When Li3Ga2N3 (R-3m) is calculated with the study of doping limits (r²SCAN, against HSE06's band edges), the n-type doping limit below the conduction-band bottom is 0.52 eV. We ran the study of doping limits (r²SCAN, against HSE06's band edges) on CdZnO2 (P41212, No. 92) and found that its n-type doping limit below the conduction-band bottom is -1.78 eV and its p-type doping limit above the valence-band top is 0.58 eV. We ran the study of doping limits (r²SCAN+rVV10, against HSE06's band edges) on HgCd2Se3 (Cc) and found that its n-type doping limit below the conduction-band bottom is -0.62 eV and its p-type doping limit above the valence-band top is -0.06 eV. We ran the study of doping limits (r²SCAN+rVV10, against HSE06's band edges) on Ag2In2SiS6 (Cc, No. 9) and found that its n-type doping limit below the conduction-band bottom is 0.26 eV. We ran the study of doping limits (r²SCAN, against HSE06's band edges) on BaTi6O13 (P-1, No. 2) and found that its n-type doping limit below the conduction-band bottom is 0.13 eV and its p-type doping limit above the valence-band top is 1.80 eV. We ran the study of doping limits (r²SCAN+rVV10, against HSE06's band edges) on BaTe (P63/mmc, No. 194) and found that its n-type doping limit below the conduction-band bottom is -1.21 eV and its p-type doping limit above the valence-band top is -0.43 eV. When Cu3VSe4 (I-42m, No. 121) is calculated with the study of doping limits (r²SCAN, against HSE06's band edges), the n-type doping limit below the conduction-band bottom is -0.17 eV and the p-type doping limit above the valence-band top is 0.25 eV. When Ag2CdGeTe2Se2 (C2, No. 5) is calculated with the study of doping limits (r²SCAN+rVV10, against HSE06's band edges), the n-type doping limit below the conduction-band bottom is 0.26 eV and the p-type doping limit above the valence-band top is 0.21 eV. When MgBeSn2P4 (I-4) is calculated with the study of doping limits (r²SCAN, against HSE06's band edges), the n-type doping limit below the conduction-band bottom is 0.22 eV, the p-type doping limit above the valence-band top is 0.59 eV and the higher doping limit is 0.59 eV. We ran the study of doping limits (r²SCAN, against HSE06's band edges) on LaAuO2 (R-3m) and found that its n-type doping limit below the conduction-band bottom is 1.24 eV. When SrZnPF (P4/nmm, No. 129) is calculated with the study of doping limits (r²SCAN+rVV10, against HSE06's band edges), the n-type doping limit below the conduction-band bottom is 0.18 eV. We ran the study of doping limits (r²SCAN+rVV10, against HSE06's band edges) on Hf3W5Se10Cl6F6 (Amm2, No. 38) and found that its n-type doping limit below the conduction-band bottom is 2.87 eV.